Computed values

According to r²SCAN, Hf4TaC5 (space group I4/m) has a nearest neighbours (Ta–C) of 2.26 Å and a nearest neighbours (Hf–C) of 2.30 Å.